hydroxylated (001) face of monoclinic-phase HfO2 bearing 7.6 bridging OH groups per square nanometer, surface Hf atom (bonded to 6 O, and to O of the adsorbate; 1.0 Å below the adsorbate-free surface's top heavy atom) beside intact adsorbed hexafluoroacetylacetone (enol), surface concentration Γ = 0.95 nm⁻²
functional: r²SCAN+rVV10
remark: at best metastable, as a reacted form is lower
shortest bond length Hf-O: 1.99 Å
longest bond length Hf-O: 2.34 Å
bond length Hf-O (to the adsorbate): 2.18 Å